Simulation summary

Q: What does BEEF-vdW give for ordered Hf0.75Ti0.25TaSi (Amm2) (-3% strain along [010], no Poisson relaxation)?
A: The DOS near E_F (about ±0.4 eV) is 0.497 states/eV per atom, the energy difference ΔE with respect to the unstrained lattice is 19.70 meV atom⁻¹ and the axial stress under uniaxial loading (tensile positive) is -12.29 GPa.